InAlBaPo4 (P4222, no. 93); DFT-LDA (remark: doubtful: it includes the strain energy of another functional's geometry); energy difference ΔE with respect to the I222 ordered configuration: 2.870 meV/atom